Calculated properties

Within HISS, a Si dangling bond (backed by three C) with added OH near the interface of SiO2 on the polar faces of 4H-SiC (0.8 Å into the 4H-SiC from interface 1, the Si face, (0001), of 4H-SiC against SiO2) (remark: one site in one model; shallow levels aren't counted; a lower structure may be missing) is found to have a stable charge across the gap of 4H-SiC of 0.00 e.